r2SCAN+rVV10 with HSE06 band edges gives the Li2CO3 (001)/Sn (100) interface an electron Schottky barrier of 3.77 eV. r2SCAN+rVV10 with HSE06 band edges gives Fm-3m Al(111) on P21/c La2SiO5(100) (remark: this method failed a lab check: a barrier's change between two metals on one substrate) an electron Schottky barrier of 2.01 eV and a hole Schottky barrier of 4.23 eV. r2SCAN with HSE06 band edges gives GaSb (001) with a Sn overlayer (remark: this method failed a lab check: a barrier's change between two contacts on one III–V crystal; this method failed a lab check: a barrier's change between two nitrides or other such compounds on Si or Ge) an electron Schottky barrier of 0.119 eV and a hole Schottky barrier of 0.418 eV. r2SCAN+rVV10 with HSE06 band edges predicts that MoSe2 monolayer in contact with VTe2 (remark: this method failed a lab check: a barrier's change between two contacts, against spectra) has an electron Schottky barrier of 1.04 eV and a hole Schottky barrier of 0.768 eV. r2SCAN+rVV10 with HSE06 band edges predicts that P63/mmc Co(10-10) on P-4m2 AlInAs2(100) [zincblende (110)], fit 2 (remark: this method failed a lab check: a barrier's change between two metals on one substrate) has an electron Schottky barrier of 0.521 eV and a hole Schottky barrier of 0.877 eV. r2SCAN+rVV10 with HSE06 band edges predicts that Pnnm CuSe2(010) on Cmc21 Si2N2O(100), fit 2 (remark: this method failed a lab check: a barrier's change between two metals on one substrate) has an electron Schottky barrier of 4.04 eV and a hole Schottky barrier of 2.61 eV. r2SCAN+rVV10 with HSE06 band edges predicts that an orthorhombic ScGe (010)/orthorhombic MoO3 (100) Schottky contact (remark: this method failed a lab check: a barrier's change between two metals on one substrate) has an electron Schottky barrier of 0.217 eV and a hole Schottky barrier of 2.99 eV. r2SCAN+rVV10 with HSE06 band edges predicts that a cubic Au (111)/cubic CeO2 (111) Schottky contact (remark: this method failed a lab check: a barrier's change between two metals on one substrate) has an electron Schottky barrier of 0.810 eV and a hole Schottky barrier of 2.67 eV. r2SCAN+rVV10 with HSE06 band edges predicts that P6/mmm YSi2(10-11) on P63/mmc MoS2(0001) (remark: this method failed a lab check: a barrier's change between two metals on one substrate) has an electron Schottky barrier of 0.337 eV and a hole Schottky barrier of 1.11 eV. r2SCAN+rVV10 with HSE06 band edges predicts that a cubic CoGa (110)/cubic GaAs (110) Schottky contact (remark: this method failed a lab check: a barrier's change between two metals on one substrate) has an electron Schottky barrier of 0.316 eV and a hole Schottky barrier of 0.990 eV. In experiments on CoGa on GaAs, the Schottky barrier for electrons is 0.76 eV (contact codeposited in UHV). r2SCAN+rVV10 with HSE06 band edges predicts that a tetragonal MnPd (001)/monoclinic Ca3WO6 (001) Schottky contact (remark: this method failed a lab check: a barrier's change between two metals on one substrate) has an electron Schottky barrier of 0.317 eV and a hole Schottky barrier of 4.30 eV. r2SCAN+rVV10 with HSE06 band edges predicts that a cubic Ag (111)/orthorhombic Ge2ON2 (100) Schottky contact (remark: this method failed a lab check: a barrier's change between two metals on one substrate) has an electron Schottky barrier of 2.47 eV and a hole Schottky barrier of 1.98 eV. r2SCAN with HSE06 band edges predicts that SiGe (001) with a NbN overlayer (remark: this method failed a lab check: a barrier's change between two nitrides or other such compounds on Si or Ge) has an electron Schottky barrier of 1.03 eV and a hole Schottky barrier of 0.00452 eV. r2SCAN+rVV10 with HSE06 band edges predicts that an orthorhombic WTe2 (001)/orthorhombic BiInO3 (010) Schottky contact (remark: this method failed a lab check: a barrier's change between two metals on one substrate) has an electron Schottky barrier of 1.78 eV and a hole Schottky barrier of 2.06 eV. r2SCAN+rVV10 with HSE06 band edges predicts that P63/mmc AuSn(0001) on P-3m1 BaMg2P2(0001), fit 2 (remark: this method failed a lab check: a barrier's change between two metals on one substrate) has an electron Schottky barrier of 0.388 eV and a hole Schottky barrier of 1.37 eV. r2SCAN+rVV10 with HSE06 band edges gives the Li2O (111)/RuAl (110) interface an electron Schottky barrier of 4.27 eV. r2SCAN with HSE06 band edges gives Cd on BAs(001) (remark: this method failed a lab check: a barrier's change between two contacts on one III–V crystal; this method failed a lab check: a barrier's change between two nitrides or other such compounds on Si or Ge) an electron Schottky barrier of 1.62 eV and a hole Schottky barrier of 0.145 eV. r2SCAN+rVV10 with HSE06 band edges gives a tetragonal Gd2BiO2 (001)/orthorhombic OsSb2 (010) Schottky contact (remark: this method failed a lab check: a barrier's change between two metals on one substrate; 4f levels left out) an electron Schottky barrier of 0.151 eV and a hole Schottky barrier of 0.734 eV. r2SCAN+rVV10 with HSE06 band edges gives an orthorhombic NiSi (001)/trigonal CaMg2As2 (10-11) Schottky contact (remark: this method failed a lab check: a barrier's change between two metals on one substrate) an electron Schottky barrier of 0.898 eV and a hole Schottky barrier of 0.944 eV. r2SCAN+rVV10 with HSE06 band edges gives a cubic Pt (111)/tetragonal Na4OI2 (001) Schottky contact (remark: this method failed a lab check: a barrier's change between two metals on one substrate) an electron Schottky barrier of 2.20 eV and a hole Schottky barrier of 1.52 eV. r2SCAN with HSE06 band edges predicts that In2AsP (001) with a Sm overlayer (remark: this method failed a lab check: a barrier's change between two contacts on one III–V crystal; this method failed a lab check: a barrier's change between two nitrides or other such compounds on Si or Ge; 4f levels left out) has an electron Schottky barrier of -0.254 eV and a hole Schottky barrier of 1.00 eV. r2SCAN with HSE06 band edges predicts that Si (110) with a Fe3Si overlayer has an electron Schottky barrier of 0.398 eV and a hole Schottky barrier of 0.721 eV. r2SCAN+rVV10 with HSE06 band edges gives Fm-3m Cu(110) on P3121 GeO2(10-11) (remark: this method failed a lab check: a barrier's change between two metals on one substrate) an electron Schottky barrier of 1.34 eV and a hole Schottky barrier of 4.09 eV. r2SCAN+rVV10 with HSE06 band edges gives a hexagonal Ti (10-11)/cubic LiF (100) Schottky contact (remark: this method failed a lab check: a barrier's change between two metals on one substrate) an electron Schottky barrier of 4.45 eV and a hole Schottky barrier of 7.40 eV.